Simulation summary

r2SCAN+rVV10 run on monoclinic Bi6La5Sr in C2/m, no. 12 finished: atomic volume = 36.8 Å³/atom